Relaxed structures from a DFT study of the reaction O-H* + InMe3 → O-InMe2* + CH4 (first ligand exchange) on hydroxylated α-Al2O3(0001), with 5.1 terminal OH and 5.1 bridging OH per nm²

They can include metastable forms, forms that only their symmetry keeps from distorting, and reference structures, such as a clean host or a free molecule. Many lattices were held, and may come from another functional. Learned potentials proposed many of the starting structures, and made any amorphous part.

A slab (56 Al, 3 C, 37 H, 1 In and 98 O atoms), relaxed in r2SCAN+rVV10 with the first 56 atoms held:
195
Lattice="12.5758 0 0 -6.2879 10.891 0 0 0 27.5" pbc="T T F"
H 12.078 0.426 6
H 7.579 1.984 6.002
H 3.086 3.545 6.004
H -1.402 5.098 6.001
H 6.686 6.653 6.001
H 2.189 8.203 6
H -2.3 9.76 6
O 7.993 1.371 6.608
O 3.509 2.935 6.607
O -0.982 4.489 6.608
O 7.103 6.043 6.608
O 2.608 7.594 6.608
O -1.886 9.149 6.608
O 6.199 10.703 6.608
H 1.772 1.181 8.071
H 9.855 2.739 8.071
H 5.36 4.297 8.069
H 0.868 5.855 8.068
H -3.622 7.409 8.069
H 4.464 8.963 8.069
H -0.028 10.52 8.068
Al 7.934 1.521 8.303
Al 3.443 3.078 8.303
Al -1.048 4.633 8.303
Al 7.036 6.189 8.303
Al 2.545 7.744 8.303
Al -1.947 9.3 8.302
Al 6.138 10.855 8.303
O 1.209 1.086 8.858
O 9.293 2.642 8.858
O 4.803 4.198 8.859
O 0.311 5.755 8.858
O -4.18 7.31 8.858
O 3.904 8.866 8.857
O -0.588 10.422 8.857
O 10.981 0.625 9.012
O 3.784 1.529 9.037
O 6.489 2.181 9.012
O -0.707 3.085 9.038
O 1.997 3.737 9.011
O 7.378 4.64 9.038
O -2.493 5.293 9.012
O 2.887 6.196 9.038
O 5.591 6.848 9.012
O -1.605 7.752 9.038
O 1.1 8.405 9.012
O 6.479 9.307 9.038
O -3.392 9.96 9.012
O 1.988 10.864 9.038
Al 5.336 1.127 9.858
Al 0.844 2.683 9.858
Al 8.929 4.239 9.858
Al 4.438 5.794 9.858
Al -0.054 7.351 9.858
Al -4.545 8.906 9.858
Al 3.539 10.462 9.858
Al 2.732 0.52 10.201
Al 10.816 2.075 10.199
Al 6.324 3.632 10.202
Al 1.834 5.188 10.2
Al -2.659 6.744 10.2
Al 5.426 8.3 10.2
Al 0.934 9.857 10.201
O 4.306 0.082 11.097
O 6.745 0.551 11.13
O 9.606 0.964 11.14
O -0.185 1.635 11.091
O 2.256 2.105 11.127
O 5.118 2.52 11.143
O 7.897 3.192 11.099
O 10.336 3.659 11.124
O 0.628 4.076 11.135
O 3.408 4.747 11.099
O 5.846 5.215 11.128
O 8.708 5.629 11.141
O -1.085 6.303 11.096
O 1.354 6.773 11.126
O 4.217 7.187 11.139
O 7 7.857 11.096
O -3.137 8.324 11.124
O -0.275 8.743 11.14
O 2.506 9.417 11.097
O 4.945 9.883 11.121
O -4.765 10.298 11.135
Al 12.56 0.002 11.945
Al -0.913 4.67 11.945
Al 8.069 1.562 11.96
Al 3.579 3.115 11.96
Al 7.17 6.228 11.954
Al 2.678 7.785 11.952
Al -1.816 9.34 11.952
Al 5.405 1.031 12.462
Al 0.92 2.584 12.454
Al 8.997 4.145 12.456
Al 4.504 5.699 12.457
Al 0.014 7.257 12.457
Al -4.477 8.808 12.456
Al 3.602 10.367 12.455
O 8.352 0.076 13.279
O 11.22 0.485 13.272
O 1.089 0.955 13.309
O 3.869 1.631 13.28
O 6.73 2.049 13.299
O 9.167 2.514 13.317
O -0.619 3.183 13.256
O 2.241 3.6 13.287
O 4.678 4.069 13.324
O 7.459 4.738 13.28
O -2.256 5.155 13.285
O 0.191 5.623 13.309
O 2.967 6.298 13.27
O 5.829 6.709 13.285
O 8.27 7.175 13.319
O -1.525 7.847 13.276
O 1.337 8.269 13.288
O 3.775 8.737 13.311
O 6.555 9.404 13.26
O -3.153 9.816 13.273
O -0.709 10.289 13.315
Al 2.661 0.508 14.227
Al 10.749 2.06 14.197
Al 6.246 3.632 14.217
Al 1.765 5.186 14.21
Al -2.733 6.739 14.227
Al 5.349 8.297 14.21
Al 0.856 9.855 14.225
Al -0.831 4.578 14.528
Al 7.23 6.14 14.549
Al 2.741 7.697 14.546
Al -1.75 9.238 14.546
Al 6.34 10.797 14.534
Al 8.136 1.471 14.561
Al 3.649 3.021 14.562
O 6.978 0.429 15.423
O 9.69 1.061 15.37
O 2.491 1.976 15.412
O 5.211 2.616 15.395
O -1.973 3.508 15.369
O 0.711 4.174 15.373
O 6.084 5.081 15.41
O 8.774 5.727 15.39
O 1.595 6.637 15.401
O 4.292 7.29 15.367
O -2.908 8.193 15.408
O -0.197 8.835 15.382
O 5.182 9.749 15.389
O -4.695 10.395 15.355
O -0.318 1.496 15.527
O -1.224 6.164 15.536
O 6.866 7.731 15.546
O -2.141 10.829 15.496
O 7.805 3.072 15.608
O 3.285 4.622 15.561
O 2.374 9.294 15.557
Al 5.495 1.038 16.112
Al 1.03 2.617 16.102
Al 9.18 4.185 16.07
Al 4.637 5.752 16.114
Al 0.14 7.28 16.11
Al -4.355 8.863 16.117
Al 3.742 10.406 16.11
H 11.717 1.383 16.328
H 2.705 4.534 16.337
H 6.311 7.65 16.342
H 1.808 9.209 16.344
H 7.206 2.98 16.372
H -1.728 6.042 16.362
H -2.598 10.722 16.355
O 5.078 0.766 17.738
O 0.835 2.739 17.793
O 9.567 4.346 17.766
O 4.583 5.932 17.806
O 0.006 7.291 17.804
O -4.529 9.056 17.789
O 3.686 10.565 17.803
H 6.373 3.808 17.866
H 10.341 3.828 18.027
H 1.183 2.099 18.415
H 5.007 5.352 18.438
H 0.492 6.709 18.387
H 4.11 9.961 18.413
H 5.416 1.247 18.491
H 7.214 2.347 18.492
H -4.242 8.473 18.493
C 6.753 3.305 18.765
H 5.886 3.095 19.4
H 7.312 6.98 19.38
H -3.48 7.041 19.583
In 8.354 4.453 19.753
C 8.162 6.605 19.955
H 9.904 2.268 20.329
C 9.802 3.24 20.819
H -1.795 3.728 20.837
H 8.04 6.915 20.994
H 9.501 3.065 21.855

A slab (56 Al, 3 C, 37 H, 1 In and 98 O atoms), relaxed in r2SCAN+rVV10 with the first 56 atoms held:
195
Lattice="12.5758 0 0 -6.2879 10.891 0 0 0 27.5" pbc="T T F"
H 12.078 0.426 6
H 7.579 1.984 6.002
H 3.086 3.545 6.004
H -1.402 5.098 6.001
H 6.686 6.653 6.001
H 2.189 8.203 6
H -2.3 9.76 6
O 7.993 1.371 6.608
O 3.509 2.935 6.607
O -0.982 4.489 6.608
O 7.103 6.043 6.608
O 2.608 7.594 6.608
O -1.886 9.149 6.608
O 6.199 10.703 6.608
H 1.772 1.181 8.071
H 9.855 2.739 8.071
H 5.36 4.297 8.069
H 0.868 5.855 8.068
H -3.622 7.409 8.069
H 4.464 8.963 8.069
H -0.028 10.52 8.068
Al 7.934 1.521 8.303
Al 3.443 3.078 8.303
Al -1.048 4.633 8.303
Al 7.036 6.189 8.303
Al 2.545 7.744 8.303
Al -1.947 9.3 8.302
Al 6.138 10.855 8.303
O 1.209 1.086 8.858
O 9.293 2.642 8.858
O 4.803 4.198 8.859
O 0.311 5.755 8.858
O -4.18 7.31 8.858
O 3.904 8.866 8.857
O -0.588 10.422 8.857
O 10.981 0.625 9.012
O 3.784 1.529 9.037
O 6.489 2.181 9.012
O -0.707 3.085 9.038
O 1.997 3.737 9.011
O 7.378 4.64 9.038
O -2.493 5.293 9.012
O 2.887 6.196 9.038
O 5.591 6.848 9.012
O -1.605 7.752 9.038
O 1.1 8.405 9.012
O 6.479 9.307 9.038
O -3.392 9.96 9.012
O 1.988 10.864 9.038
Al 5.336 1.127 9.858
Al 0.844 2.683 9.858
Al 8.929 4.239 9.858
Al 4.438 5.794 9.858
Al -0.054 7.351 9.858
Al -4.545 8.906 9.858
Al 3.539 10.462 9.858
Al 2.732 0.522 10.201
Al 10.812 2.076 10.199
Al 6.325 3.631 10.204
Al 1.836 5.187 10.202
Al -2.66 6.744 10.2
Al 5.426 8.298 10.202
Al 0.935 9.858 10.201
O 4.302 0.082 11.097
O 6.743 0.547 11.122
O 9.605 0.959 11.131
O -0.186 1.637 11.092
O 2.255 2.107 11.127
O 5.113 2.52 11.137
O 7.895 3.195 11.096
O 10.337 3.666 11.116
O 0.625 4.077 11.136
O 3.409 4.747 11.104
O 5.845 5.215 11.13
O 8.708 5.635 11.139
O -1.087 6.306 11.098
O 1.354 6.772 11.128
O 4.219 7.186 11.139
O 7.001 7.858 11.101
O -3.136 8.328 11.128
O -0.275 8.741 11.14
O 2.507 9.413 11.096
O 4.947 9.881 11.122
O -4.765 10.299 11.137
Al 12.558 0.005 11.943
Al -0.918 4.671 11.942
Al 8.065 1.56 11.965
Al 3.586 3.117 11.963
Al 7.169 6.222 11.959
Al 2.683 7.781 11.95
Al -1.813 9.344 11.952
Al 0.919 2.588 12.45
Al 3.598 10.371 12.45
Al 5.406 1.04 12.457
Al 8.982 4.142 12.451
Al 4.515 5.681 12.472
Al 0.012 7.259 12.455
Al -4.476 8.812 12.455
O 8.359 0.079 13.273
O 11.223 0.484 13.271
O 1.089 0.958 13.311
O 3.862 1.633 13.276
O 6.713 2.033 13.28
O 9.189 2.5 13.262
O -0.621 3.188 13.258
O 2.234 3.604 13.287
O 7.459 4.764 13.28
O -2.265 5.156 13.289
O 0.183 5.626 13.313
O 2.968 6.3 13.277
O 5.825 6.719 13.292
O 8.273 7.189 13.332
O -1.526 7.853 13.28
O 1.336 8.27 13.288
O 3.775 8.74 13.314
O 6.56 9.41 13.269
O -3.156 9.823 13.287
O -0.714 10.289 13.308
O 4.695 4.065 13.351
Al 2.665 0.523 14.219
Al 10.734 2.066 14.172
Al 1.757 5.188 14.206
Al -2.736 6.743 14.219
Al 5.345 8.304 14.204
Al 0.861 9.87 14.199
Al 6.307 3.597 14.343
Al -0.853 4.577 14.529
Al 7.226 6.143 14.549
Al 2.736 7.7 14.545
Al -1.743 9.258 14.546
Al -6.235 10.804 14.531
Al 8.118 1.519 14.573
Al 3.647 3.03 14.551
O 6.994 0.396 15.403
O 9.693 1.075 15.366
O 2.476 1.985 15.411
O 5.144 2.628 15.439
O 7.73 3.052 15.441
O -1.999 3.516 15.375
O 0.692 4.185 15.385
O 6.08 5.123 15.448
O 8.776 5.739 15.424
O 1.586 6.643 15.407
O 4.289 7.308 15.385
O -2.89 8.202 15.421
O -0.193 8.845 15.386
O 5.185 9.758 15.4
O -4.689 10.41 15.377
O -0.322 1.503 15.52
O 3.256 4.637 15.544
O -1.229 6.169 15.534
O 6.869 7.751 15.546
O -2.103 10.865 15.517
O 2.383 9.29 15.56
Al 9.018 4.083 15.935
Al 5.578 1.094 16.119
Al 1.016 2.623 16.091
Al 4.608 5.754 16.104
Al 0.125 7.285 16.097
Al -4.348 8.864 16.099
Al 3.732 10.42 16.09
H 11.683 1.388 16.298
H 2.67 4.561 16.316
H -1.808 6.037 16.303
H 6.293 7.664 16.323
H 1.774 9.221 16.313
H -2.624 10.772 16.333
H 10.192 3.404 17.693
O 9.432 4.007 17.704
O 5.389 0.939 17.826
O 0.829 2.708 17.801
O 4.479 5.882 17.814
O 0.023 7.339 17.812
O -4.46 8.977 17.807
O 3.706 10.6 17.803
H 5.763 0.16 18.241
H 0.598 6.78 18.338
H 1.214 2.03 18.359
H 4.746 5.161 18.383
H -3.957 8.414 18.393
H 4.149 9.955 18.358
H 6.447 3.65 18.502
H 7.527 6.397 19.028
H 5.017 2.957 19.23
C 5.993 3.382 19.464
H 9.326 1.53 19.654
In 8.779 4.145 19.749
H -3.497 6.791 19.822
H 6.556 2.578 19.943
C 8.178 6.175 19.877
H 5.896 4.25 20.121
C 9.469 2.263 20.452
H 10.535 2.337 20.678
H 7.651 6.392 20.806
H 8.935 1.955 21.351

A slab (56 Al, 3 C, 37 H, 1 In and 98 O atoms), relaxed in r2SCAN+rVV10 with the first 56 atoms held:
195
Lattice="12.5758 0 0 -6.2879 10.891 0 0 0 27.5" pbc="T T F"
H 12.078 0.426 6
H 7.579 1.984 6.002
H 3.086 3.545 6.004
H -1.402 5.098 6.001
H 6.686 6.653 6.001
H 2.189 8.203 6
H -2.3 9.76 6
O 7.993 1.371 6.608
O 3.509 2.935 6.607
O -0.982 4.489 6.608
O 7.103 6.043 6.608
O 2.608 7.594 6.608
O -1.886 9.149 6.608
O 6.199 10.703 6.608
H 1.772 1.181 8.071
H 9.855 2.739 8.071
H 5.36 4.297 8.069
H 0.868 5.855 8.068
H -3.622 7.409 8.069
H 4.464 8.963 8.069
H -0.028 10.52 8.068
Al 7.934 1.521 8.303
Al 3.443 3.078 8.303
Al -1.048 4.633 8.303
Al 7.036 6.189 8.303
Al 2.545 7.744 8.303
Al -1.947 9.3 8.302
Al 6.138 10.855 8.303
O 1.209 1.086 8.858
O 9.293 2.642 8.858
O 4.803 4.198 8.859
O 0.311 5.755 8.858
O -4.18 7.31 8.858
O 3.904 8.866 8.857
O -0.588 10.422 8.857
O 10.981 0.625 9.012
O 3.784 1.529 9.037
O 6.489 2.181 9.012
O -0.707 3.085 9.038
O 1.997 3.737 9.011
O 7.378 4.64 9.038
O -2.493 5.293 9.012
O 2.887 6.196 9.038
O 5.591 6.848 9.012
O -1.605 7.752 9.038
O 1.1 8.405 9.012
O 6.479 9.307 9.038
O -3.392 9.96 9.012
O 1.988 10.864 9.038
Al 5.336 1.127 9.858
Al 0.844 2.683 9.858
Al 8.929 4.239 9.858
Al 4.438 5.794 9.858
Al -0.054 7.351 9.858
Al -4.545 8.906 9.858
Al 3.539 10.462 9.858
Al 2.732 0.52 10.201
Al 10.816 2.076 10.2
Al 6.324 3.633 10.201
Al 1.833 5.188 10.2
Al -2.658 6.744 10.202
Al 5.427 8.299 10.201
Al 0.935 9.856 10.2
O 4.305 0.08 11.096
O 6.743 0.549 11.125
O 9.607 0.964 11.137
O -0.186 1.636 11.092
O 2.254 2.105 11.124
O 5.116 2.519 11.139
O 7.897 3.193 11.097
O 10.337 3.661 11.126
O 0.625 4.076 11.137
O 3.408 4.748 11.095
O 5.848 5.215 11.129
O 8.709 5.63 11.142
O -1.086 6.303 11.097
O 1.354 6.772 11.125
O 4.219 7.186 11.139
O 7.002 7.857 11.098
O -3.137 8.326 11.129
O -0.274 8.743 11.14
O 2.508 9.415 11.094
O 4.947 9.883 11.122
O -4.764 10.298 11.137
Al 12.56 0.004 11.947
Al 8.067 1.56 11.949
Al 3.578 3.117 11.952
Al -0.914 4.671 11.95
Al 7.17 6.227 11.959
Al 2.679 7.783 11.952
Al -1.812 9.339 11.956
Al 5.403 1.031 12.457
Al 0.915 2.587 12.453
Al 8.997 4.143 12.456
Al 4.506 5.7 12.457
Al 0.014 7.255 12.457
Al -4.475 8.808 12.46
Al 3.606 10.365 12.453
O 8.354 0.071 13.265
O 11.22 0.486 13.276
O 1.084 0.956 13.306
O 3.864 1.627 13.27
O 6.729 2.045 13.282
O 9.169 2.512 13.314
O -0.626 3.183 13.264
O 2.238 3.6 13.281
O 4.677 4.069 13.314
O 7.463 4.739 13.285
O -2.258 5.155 13.291
O 0.187 5.622 13.313
O 2.966 6.296 13.268
O 5.834 6.71 13.286
O 8.273 7.174 13.328
O -1.525 7.85 13.275
O 1.339 8.268 13.284
O 3.778 8.736 13.31
O 6.558 9.404 13.264
O -3.15 9.822 13.284
O -0.714 10.29 13.316
Al 2.655 0.517 14.211
Al 10.746 2.064 14.206
Al 6.245 3.628 14.217
Al 1.763 5.183 14.215
Al -2.729 6.739 14.227
Al 5.351 8.296 14.211
Al 0.859 9.849 14.212
Al 8.135 1.461 14.539
Al 3.643 3.022 14.548
Al -0.839 4.576 14.539
Al 2.748 7.692 14.547
Al -6.235 10.799 14.538
Al 7.236 6.137 14.56
Al -1.745 9.245 14.554
O 6.982 0.41 15.393
O 9.685 1.061 15.364
O 2.49 1.97 15.401
O 5.194 2.612 15.367
O -1.989 3.518 15.389
O 0.706 4.169 15.371
O 6.083 5.081 15.411
O 8.785 5.721 15.411
O 1.596 6.637 15.399
O 4.3 7.285 15.363
O -2.901 8.191 15.407
O -0.191 8.836 15.375
O 5.186 9.749 15.393
O -4.685 10.396 15.353
O -0.317 1.499 15.539
O 3.277 4.618 15.547
O -1.214 6.171 15.545
O 7.762 3.052 15.562
O 6.877 7.73 15.567
O 2.385 9.287 15.558
O -2.109 10.836 15.569
Al 5.539 1.068 16.111
Al 1.039 2.619 16.109
Al 9.133 4.152 16.078
Al 4.632 5.743 16.116
Al 0.148 7.287 16.111
Al -4.344 8.864 16.118
Al 3.745 10.409 16.11
H 11.726 1.379 16.345
H 2.728 4.52 16.345
H -1.752 6.071 16.349
H 1.82 9.189 16.345
H 7.209 2.925 16.354
H 6.312 7.638 16.354
H -2.668 10.729 16.36
O 5.519 1.265 17.798
O 0.902 2.744 17.799
O 9.225 4.074 17.81
O 4.516 5.911 17.798
O 0.035 7.4 17.803
O -4.411 9.102 17.794
O 3.698 10.601 17.799
H 9.848 3.41 18.133
H 5.923 0.68 18.439
H 1.303 2.148 18.432
H 0.455 6.812 18.43
H 4.112 10.016 18.432
H 4.901 5.321 18.451
H -4.027 8.54 18.473
H 6.151 3.808 18.886
H -2.971 6.96 18.949
C 6.399 4.185 19.885
C -3.461 6.782 19.914
In 8.521 4.683 20.004
H 8.242 7.433 20.023
H 5.788 5.061 20.123
H 9.669 2.193 20.373
H -1.623 3.421 20.405
H 6.134 3.392 20.589
C 9.935 3.191 20.734
H -2.74 7.039 20.693
H 9.945 3.153 21.826

A slab (56 Al, 3 C, 37 H, 1 In and 98 O atoms), relaxed in r2SCAN+rVV10 with the first 56 atoms held:
195
Lattice="12.5758 0 0 -6.2879 10.891 0 0 0 27.5" pbc="T T F"
H 12.078 0.426 6
H 7.579 1.984 6.002
H 3.086 3.545 6.004
H -1.402 5.098 6.001
H 6.686 6.653 6.001
H 2.189 8.203 6
H -2.3 9.76 6
O 7.993 1.371 6.608
O 3.509 2.935 6.607
O -0.982 4.489 6.608
O 7.103 6.043 6.608
O 2.608 7.594 6.608
O -1.886 9.149 6.608
O 6.199 10.703 6.608
H 1.772 1.181 8.071
H 9.855 2.739 8.071
H 5.36 4.297 8.069
H 0.868 5.855 8.068
H -3.622 7.409 8.069
H 4.464 8.963 8.069
H -0.028 10.52 8.068
Al 7.934 1.521 8.303
Al 3.443 3.078 8.303
Al -1.048 4.633 8.303
Al 7.036 6.189 8.303
Al 2.545 7.744 8.303
Al -1.947 9.3 8.302
Al 6.138 10.855 8.303
O 1.209 1.086 8.858
O 9.293 2.642 8.858
O 4.803 4.198 8.859
O 0.311 5.755 8.858
O -4.18 7.31 8.858
O 3.904 8.866 8.857
O -0.588 10.422 8.857
O 10.981 0.625 9.012
O 3.784 1.529 9.037
O 6.489 2.181 9.012
O -0.707 3.085 9.038
O 1.997 3.737 9.011
O 7.378 4.64 9.038
O -2.493 5.293 9.012
O 2.887 6.196 9.038
O 5.591 6.848 9.012
O -1.605 7.752 9.038
O 1.1 8.405 9.012
O 6.479 9.307 9.038
O -3.392 9.96 9.012
O 1.988 10.864 9.038
Al 5.336 1.127 9.858
Al 0.844 2.683 9.858
Al 8.929 4.239 9.858
Al 4.438 5.794 9.858
Al -0.054 7.351 9.858
Al -4.545 8.906 9.858
Al 3.539 10.462 9.858
Al 2.732 0.52 10.202
Al 10.816 2.076 10.199
Al 6.324 3.633 10.201
Al 1.833 5.188 10.199
Al -2.659 6.744 10.202
Al 5.427 8.299 10.201
Al 0.934 9.856 10.199
O 4.304 0.08 11.097
O 6.742 0.549 11.125
O 9.606 0.964 11.136
O -0.186 1.636 11.091
O 2.254 2.106 11.125
O 5.116 2.519 11.14
O 7.897 3.193 11.096
O 10.336 3.66 11.124
O 0.625 4.076 11.136
O 3.407 4.748 11.096
O 5.848 5.216 11.129
O 8.708 5.631 11.142
O -1.086 6.303 11.097
O 1.353 6.772 11.124
O 4.218 7.186 11.14
O 7.002 7.857 11.099
O -3.137 8.326 11.13
O -0.275 8.743 11.139
O 2.507 9.415 11.093
O 4.947 9.882 11.121
O -4.764 10.297 11.138
Al 12.56 0.004 11.946
Al 8.067 1.56 11.949
Al -0.914 4.671 11.948
Al 3.578 3.118 11.955
Al 7.171 6.226 11.96
Al 2.677 7.784 11.951
Al -1.812 9.34 11.957
Al 5.402 1.032 12.458
Al 0.916 2.587 12.453
Al 8.997 4.143 12.456
Al 4.505 5.702 12.458
Al 0.012 7.254 12.457
Al -4.475 8.807 12.462
Al 3.605 10.365 12.451
O 8.354 0.071 13.264
O 11.22 0.484 13.272
O 1.085 0.956 13.305
O 3.863 1.629 13.274
O 6.729 2.046 13.283
O 9.169 2.511 13.313
O -0.624 3.182 13.26
O 2.238 3.601 13.286
O 4.675 4.071 13.316
O 7.464 4.739 13.284
O -2.258 5.154 13.288
O 0.188 5.62 13.31
O 2.962 6.296 13.268
O 5.835 6.712 13.287
O 8.275 7.174 13.332
O -1.524 7.85 13.278
O 1.336 8.268 13.282
O 3.776 8.736 13.307
O 6.558 9.402 13.266
O -3.15 9.823 13.288
O -0.714 10.291 13.317
Al 2.654 0.52 14.213
Al 10.747 2.061 14.203
Al 6.244 3.629 14.215
Al 1.76 5.187 14.216
Al -2.726 6.735 14.233
Al 5.346 8.296 14.212
Al 0.859 9.848 14.213
Al 8.136 1.461 14.538
Al -0.835 4.571 14.534
Al 2.743 7.691 14.545
Al 6.34 10.798 14.535
Al 3.641 3.028 14.554
Al 7.237 6.137 14.562
Al -1.747 9.247 14.554
O 6.982 0.41 15.392
O 9.685 1.059 15.364
O 2.491 1.972 15.407
O 5.192 2.613 15.366
O -1.987 3.515 15.382
O 0.71 4.166 15.371
O 6.082 5.078 15.403
O 8.785 5.717 15.416
O 1.588 6.642 15.402
O 4.296 7.286 15.355
O -2.898 8.189 15.411
O -0.193 8.838 15.378
O 5.186 9.75 15.395
O -4.687 10.397 15.353
O -0.321 1.499 15.521
O -1.215 6.162 15.532
O 2.382 9.287 15.545
O 7.764 3.051 15.566
O 3.282 4.627 15.569
O 6.88 7.725 15.584
O -2.108 10.838 15.579
Al 5.542 1.072 16.111
Al 1.033 2.614 16.109
Al 9.138 4.147 16.077
Al 4.643 5.754 16.121
Al 0.137 7.286 16.114
Al -4.343 8.866 16.118
Al 3.74 10.406 16.108
H 11.735 1.385 16.336
H 2.701 4.552 16.346
H 1.832 9.182 16.341
H 7.21 2.92 16.357
H -1.72 6.027 16.352
H 6.317 7.615 16.372
H -2.673 10.729 16.365
O 5.555 1.278 17.8
O 0.826 2.673 17.794
O 9.266 4.053 17.807
O 4.64 6.003 17.795
O 0.091 7.234 17.808
O -4.359 9.126 17.795
O 3.645 10.565 17.799
H 9.907 3.39 18.096
H 6.04 0.747 18.43
H 1.238 2.098 18.437
H -0.504 7.689 18.402
H 4.045 9.967 18.431
H 5.005 5.423 18.467
H -3.965 8.553 18.458
H -2.848 6.946 18.683
H 6.315 4.02 18.991
C -3.035 6.806 19.755
C 6.586 4.455 19.96
In 8.741 4.781 20.002
H 6.039 5.388 20.122
H -3.733 7.568 20.114
H -2.086 6.928 20.283
H 9.728 2.237 20.439
H -1.486 3.38 20.42
H 6.276 3.741 20.726
C 10.063 3.227 20.764
H 10.078 3.225 21.857

A slab (56 Al, 3 C, 37 H, 1 In and 98 O atoms), relaxed in r2SCAN+rVV10 with the first 56 atoms held:
195
Lattice="12.5758 0 0 -6.2879 10.891 0 0 0 27.5" pbc="T T F"
H 12.078 0.426 6
H 7.579 1.984 6.002
H 3.086 3.545 6.004
H -1.402 5.098 6.001
H 6.686 6.653 6.001
H 2.189 8.203 6
H -2.3 9.76 6
O 7.993 1.371 6.608
O 3.509 2.935 6.607
O -0.982 4.489 6.608
O 7.103 6.043 6.608
O 2.608 7.594 6.608
O -1.886 9.149 6.608
O 6.199 10.703 6.608
H 1.772 1.181 8.071
H 9.855 2.739 8.071
H 5.36 4.297 8.069
H 0.868 5.855 8.068
H -3.622 7.409 8.069
H 4.464 8.963 8.069
H -0.028 10.52 8.068
Al 7.934 1.521 8.303
Al 3.443 3.078 8.303
Al -1.048 4.633 8.303
Al 7.036 6.189 8.303
Al 2.545 7.744 8.303
Al -1.947 9.3 8.302
Al 6.138 10.855 8.303
O 1.209 1.086 8.858
O 9.293 2.642 8.858
O 4.803 4.198 8.859
O 0.311 5.755 8.858
O -4.18 7.31 8.858
O 3.904 8.866 8.857
O -0.588 10.422 8.857
O 10.981 0.625 9.012
O 3.784 1.529 9.037
O 6.489 2.181 9.012
O -0.707 3.085 9.038
O 1.997 3.737 9.011
O 7.378 4.64 9.038
O -2.493 5.293 9.012
O 2.887 6.196 9.038
O 5.591 6.848 9.012
O -1.605 7.752 9.038
O 1.1 8.405 9.012
O 6.479 9.307 9.038
O -3.392 9.96 9.012
O 1.988 10.864 9.038
Al 5.336 1.127 9.858
Al 0.844 2.683 9.858
Al 8.929 4.239 9.858
Al 4.438 5.794 9.858
Al -0.054 7.351 9.858
Al -4.545 8.906 9.858
Al 3.539 10.462 9.858
Al 2.732 0.52 10.201
Al 10.816 2.076 10.2
Al 6.324 3.633 10.201
Al 1.834 5.188 10.201
Al -2.658 6.744 10.201
Al 5.427 8.299 10.201
Al 0.934 9.856 10.201
O 4.305 0.081 11.095
O 6.744 0.549 11.125
O 9.605 0.965 11.138
O -0.186 1.637 11.091
O 2.255 2.106 11.125
O 5.117 2.52 11.14
O 7.897 3.194 11.097
O 10.337 3.66 11.125
O 0.626 4.076 11.138
O 3.408 4.748 11.098
O 5.847 5.215 11.13
O 8.709 5.63 11.142
O -1.085 6.303 11.097
O 1.354 6.773 11.126
O 4.219 7.187 11.14
O 7.001 7.856 11.097
O -3.138 8.324 11.125
O -0.275 8.742 11.14
O 2.507 9.416 11.096
O 4.945 9.884 11.121
O -4.765 10.298 11.134
Al 12.561 0.004 11.945
Al -0.914 4.671 11.95
Al 8.067 1.562 11.951
Al 3.578 3.116 11.956
Al 7.171 6.227 11.958
Al 2.679 7.785 11.954
Al -1.815 9.339 11.953
Al 5.404 1.029 12.457
Al 0.917 2.587 12.455
Al 8.997 4.144 12.455
Al 4.505 5.7 12.458
Al 0.014 7.256 12.458
Al -4.476 8.807 12.458
Al 3.604 10.367 12.454
O 8.351 0.072 13.27
O 11.219 0.489 13.274
O 1.086 0.957 13.303
O 3.87 1.631 13.276
O 6.728 2.046 13.285
O 9.168 2.514 13.315
O -0.624 3.184 13.265
O 2.241 3.602 13.286
O 4.679 4.069 13.321
O 7.463 4.741 13.282
O -2.258 5.154 13.29
O 0.189 5.623 13.312
O 2.966 6.298 13.271
O 5.832 6.71 13.288
O 8.272 7.173 13.326
O -1.526 7.847 13.275
O 1.338 8.269 13.288
O 3.775 8.737 13.311
O 6.554 9.404 13.257
O -3.152 9.818 13.273
O -0.712 10.287 13.312
Al 2.659 0.511 14.217
Al 10.745 2.064 14.207
Al 6.249 3.63 14.211
Al 1.764 5.185 14.214
Al -2.731 6.737 14.229
Al 5.35 8.298 14.208
Al 0.854 9.852 14.218
Al 8.131 1.461 14.543
Al -0.836 4.578 14.538
Al -1.75 9.237 14.548
Al 6.339 10.801 14.531
Al 3.65 3.023 14.557
Al 7.236 6.14 14.56
Al 2.745 7.698 14.55
O -4.694 10.397 15.339
O 6.973 0.422 15.406
O 9.682 1.065 15.364
O 2.493 1.973 15.401
O 5.209 2.615 15.389
O -1.982 3.519 15.392
O 0.709 4.172 15.373
O 6.087 5.079 15.411
O 8.783 5.72 15.412
O 1.597 6.638 15.402
O 4.297 7.288 15.365
O -2.909 8.19 15.408
O -0.194 8.834 15.377
O 5.182 9.749 15.382
O -0.318 1.498 15.539
O -1.219 6.173 15.533
O -2.135 10.823 15.516
O 7.773 3.063 15.558
O 3.288 4.62 15.567
O 6.876 7.731 15.567
O 2.383 9.295 15.57
Al 5.5 1.04 16.108
Al 1.039 2.617 16.105
Al 9.144 4.157 16.079
Al 4.642 5.752 16.117
Al 0.146 7.284 16.111
Al -4.35 8.877 16.119
Al 3.751 10.416 16.111
H 11.73 1.367 16.348
H 7.184 2.96 16.323
H 2.717 4.521 16.349
H -1.741 6.075 16.348
H 1.802 9.215 16.347
H 6.308 7.645 16.353
H -2.616 10.72 16.361
O 5.197 0.86 17.765
O 0.916 2.745 17.799
O 9.261 4.092 17.816
O 4.612 5.95 17.807
O 0.002 7.316 17.803
O -4.458 9.164 17.783
O 3.771 10.639 17.797
H 9.952 3.495 18.13
H 6.118 3.518 18.29
H 5.299 1.526 18.446
H 1.284 2.104 18.408
H 5.025 5.354 18.434
H 0.482 6.756 18.411
H 4.184 10.04 18.419
H -4.194 8.584 18.501
H -3.434 6.938 19.196
H 7.352 7.068 19.283
C 6.326 3.46 19.367
H 6.472 2.411 19.643
C 8.248 6.68 19.774
H 5.446 3.829 19.903
In 8.187 4.513 19.874
H 9.676 2.311 20.592
H -1.896 3.764 20.797
H 8.336 7.139 20.76
C 9.678 3.348 20.939
H 9.475 3.338 22.013
